Simulation summary

SrCa₂Mg₂In₂ (R-3m, no. 166) was studied in DFT (r2SCAN), where its absolute value of eQV_zz/h at the calcium nucleus equals 0.169 MHz, its frequency of the uppermost Ca NQR line equals 0.036 MHz, its magnesium electric field gradient (V_zz) equals 2.74 ×10²¹ V/m², its Mg quadrupolar asymmetry parameter η_Q equals 0.00, its absolute value of eQV_zz/h at the magnesium nucleus equals 13.2 MHz and its frequency of the uppermost Mg NQR line equals 3.96 MHz. AgHgPuO₅ (C2/c, no. 15) was studied in r2SCAN shifted to the HSE06 gap, where its zero-frequency electronic refractive index equals 2.44, its optical permittivity ε_opt equals 5.95, its real part of the complex refractive index at 589 nm equals 3.01, its birefringence in the long-wavelength limit equals 0.130, its optical anisotropy Δn (589 nm) equals 0.829 and its optical absorption edge at 1 μm⁻¹ (direct transitions only) equals 1.91 eV.